Calculated properties

According to r2SCAN+rVV10, the reaction Si3H8(g) → SiH(SiH3)2* + H* (dissociative adsorption) at two neighbouring top atoms (bare Si and bare Si) on H-terminated Si(111) except at the reaction site (1.15 nm² simulation cell) has a Si-Si distance at the transition state (a bond that the reaction forms) of 3.40 Å, a H-Si distance at the transition state (a bond that the reaction forms) of 1.76 Å, a Si-H distance at the transition state (a bond that the reaction breaks) of 1.63 Å and a lower bound on the transition state's imaginary frequency of 58 cm-1.

According to r2SCAN+rVV10//rev-vdW-DF2, the reaction Ni(CH2CHCH2)(Cp)* → Ni(cyclo[CCHCHCHCH])(CH2CHCH2)* + H* on Al-terminated Ni2Al3(10-11) (remark: the same calculation in rev-vdW-DF2 missed its lab check; the path may rise further; only an estimate, as no saddle converged) has an activation barrier from the adsorbed reactant of 0.09 eV and an energy of the transition state relative to the gas-phase reactant of -1.18 eV.

According to r2SCAN+rVV10, Cd adatom on a free-standing 1T-SnS2 monolayer containing a single top-layer S vacancy (deposited from above, final relaxed position) (remark: this method missed its lab check) has a height above the sheet's mid-plane of 1.94 Å.

According to PBEsol on HSE06 geometries, Ge on Si's site next to S on O's site in alpha-quartz SiO2 in P3221 (charge -1, spin 1/2, about C1 symmetry, nucleus: Ge with 3 O at 1.81 to 1.84 Å and 1 S at 2.39 Å, part of the defect and with the most spin) (remark: a lower, rearranged state exists; the isotropic part lacks core polarization) has an isotropic ⁷³Ge hyperfine coupling a of -684 MHz and an axial ⁷³Ge hyperfine coupling b (A∥ = a + 2b) of -9.04 MHz.

At the binary-encounter-Bethe (BEB) theory on G0W0 levels//ωB97X-D3(BJ) level, gaseous MoCp2(NH2) (name: amidobis(cyclopentadienyl)molybdenum) (remark: not checked against measurements) shows a total electron-impact ionization cross section at 50 eV of 34.8 Å², a total electron-impact ionization cross section at 70 eV of 35.9 Å², a total electron-impact ionization cross section at 100 eV of 34.4 Å², a total electron-impact ionization cross section at 200 eV of 26.8 Å², a total electron-impact ionization cross section at 500 eV of 15.6 Å² and a total electron-impact ionization cross section at 1000 eV of 9.39 Å².

At the r2SCAN+rVV10 on r2SCAN geometries level, interstitial Ge in amorphous Ta2O5 (averaged over the lowest-energy site in each cell) (remark: not checked against measurements; a learned potential made the glass) shows a transition level above valence band (+2/0) of 3.24 eV.

At the optB88-vdW//rev-vdW-DF2 level, the reaction ScCp2Cl* → ScCp2* + Cl* on Al/Sc-terminated Al3Sc(111) precovered with 10.3 Sc per nm² (periodic surface cell of 2.03 square nanometres) (remark: the same calculation in rev-vdW-DF2 missed its lab check on clean surfaces' barriers; the program warned about an electronic state) shows an energy of the transition state relative to the gas-phase reactant of -3.27 eV.

At the harmonic transition-state theory on RPBE//rev-vdW-DF2 level, the reaction AlH3(N(CH3)3)* → AlH2(N(CH3)3)* + H* on Al/Ir-terminated IrAl(110) precovered with 15.6 Ir per nm² (periodic surface cell of 1.02 square nanometres) (remark: a bond is so stretched that an adsorbate may be little more than its pieces; an adsorbed state may be short-lived; it may split as it lands; may be too fast, as any rise to the separated fragments isn't counted) shows a log10 of the forward rate constant in s⁻¹ (200 °C) of 12.6, a log10 of the forward rate constant in s⁻¹ (300 °C) of 12.6 and a log10 of the forward rate constant in s⁻¹ (400 °C) of 12.7.

According to RPBE//rev-vdW-DF2, MoCl5(ads) → MoCl4(ads) + Cl(ads) on MoSi2(112) (tetragonal, Si termination, I precoverage 5.6 nm⁻²) (periodic surface cell of 1.24 square nanometres) (remark: the surface itself rearranges; the layer rearranges into a higher form than its reference, and a lower one may exist; the search may have missed a lower arrangement of the layer; any barrier to entering the layer is left out; the top lies below the separated reactants or products) has an energy of the transition state relative to the gas-phase reactant of 0.82 eV.

According to r2SCAN on r2SCAN+rVV10 geometries, a free-standing (10-11) film of 6 cation layers cut from hexagonal (P-3m1) La2O3 (orientation referred to a 3.9 Å × 3.9 Å × 6.1 Å cell, 2×1 periodic cell, after adsorption of 3 H2O per 55 Å² on each face) (remark: not checked against measurements; sensitive to the arrangement of H) has a magnitude of the difference between its faces' vacuum levels of 0.00 eV.

According to RPBE on r2SCAN geometries, the Cu(Ti) defect in TiSi (titanium silicide) in Pnma, orthorhombic (remark: not checked against measurements) has a solution energy (against bulk Cu and bulk Ti) of 2.76 eV.

According to r2SCAN+rVV10, Bi on Ge's site in alpha-GeSe in Pnma has a Bader charge of the Bi atom (defect charge +1) of 1.09 e and a Bader charge of the Bi atom (defect charge -1) of 0.69 e.

At the LC-ωPBE-D3(BJ)/SMD//B3LYP-D4 level, the aqueous cleavage of the Ge-Si bond of Ge(SiH3)(OH)2-SiH3 (a cluster model of SiGe) by OH⁻ (2 further explicit waters, etchant at 1 mol/L, associative path) (remark: this method missed its lab check; ωB97M-V's barriers for Ge and SiGe are far above those from measured etch rates) shows a Gibbs energy barrier at 25 °C (largest rise from the reactants or any minimum reached first) of 74.8 kJ/mol and a log10 of the Eyring rate per bond in s⁻¹ (25 °C, 1 mol/L of etchant) of -0.3.

According to DD-PBE0 on HSE06 geometries, Si(Zr)–V(O) in monoclinic ZrO2 in P21/c, monoclinic (charge +1, spin 1/2, on the O site with 3 Zr at a mean 2.09 Å, about C1 symmetry, nucleus: Zr with 6 O at 2.03 to 2.29 Å, with the most spin) (remark: not checked against measurements; this charge is never the stable one) has a quadrupole coupling eQVzz/h of ⁹¹Zr of -47.1 MHz.

According to PBEsol on r2SCAN geometries, an extra Ir atom in amorphous La2O3 (charge +1, mean over cells) (remark: not checked against measurements; a learned potential made the glass; the glass settles at the lowest site, which raises the barrier) has a barrier to migrate 10 Å from its lowest site of 3.76 eV.

According to transition-state theory with Eckart tunneling on ωB97M-V//ωB97X-D3(BJ), the gas-phase protolysis Ta(CH3O)2I3 + CH3OH → Ta(CH3O)3I2 + HI (remark: this method missed its lab check on rates; overstated, as the saddle lies below the reactants) has a log10 of the reaction probability per collision (100 °C, high-pressure limit) of -5.1, a log10 of the reaction probability per collision (200 °C, high-pressure limit) of -5.2, a log10 of the reaction probability per collision (300 °C, high-pressure limit) of -5.3 and a log10 of the reaction probability per collision (400 °C, high-pressure limit) of -5.3.